{"formula": "Zn-doped rock-salt MgO (1 Zn replacing Mg in 16 formula units)", "case": "relaxed to zero stress", "xc": "DFT-LDA", "remark": "not checked against measurements", "E − [0.937 E(rs-MgO) + 0.063 E(wz-ZnO)] [meV per formula unit]": 10.5}